First-principles data

## CaGa4O7 (C2/c), +2.4% uniaxial strain along [100]
GFN1-xTB (tight binding) results
strain energy: 2.653 meV/atom
uniaxial stress σ (positive in tension): 2.668 GPa

## Ca2Ni6Cu3Ag (Imm2), -1.5% uniaxial strain along [001]
MACE-MPA-0 (machine-learned potential) results
strain energy: 1.369 meV/atom
uniaxial stress σ (positive in tension): -1.994 GPa

## CdZn7O8 (P3m1), -2% biaxial strain in the (11-20) plane
MACE-MPA-0 (machine-learned potential) results
strain energy: 5.235 meV/atom
average of the two in-plane principal stresses (tension taken as positive): -3.175 GPa

## ScVTa2O8 (P2), -1.5% biaxial strain in the (001) plane
PET-OMat-S (machine-learned potential) results
strain energy: 5.302 meV/atom
average of the two in-plane principal stresses (tension taken as positive): -4.926 GPa

## ZrSnSi2O8 (I-4), -3% biaxial strain in the (001) plane
MS-B86bl results
strain energy: 27.14 meV/atom
average of the two in-plane principal stresses (tension taken as positive): -14.28 GPa

## Sr2Au10AlGa (P-4m2), -3% uniaxial strain along [001], other dimensions held
r²SCAN results
remark: doubtful
strain energy: 11.60 meV/atom

## Ge5Si4C (Imm2), +1% biaxial strain in the (001) plane, other dimensions held
SevenNet-l3i5 (machine-learned potential) results
strain energy: 2.153 meV/atom
average of the two in-plane principal stresses (tension taken as positive): 1.726 GPa

## Ga2CrTeO8 (Cmmm), +2.4% biaxial strain in the (001) plane
GGA-PBEsol results
remark: doubtful: two programs disagree under PBEsol
strain energy: 3.005 meV/atom